DFT results

crystal  space group  functional  atomic volume [Å^3/atom]
Ca2RhF8  C2/m, no. 12  r²SCAN  13.4
Ti3MoGe8  Pm, no. 6  PET-OMAD-S (machine-learned potential)  16.1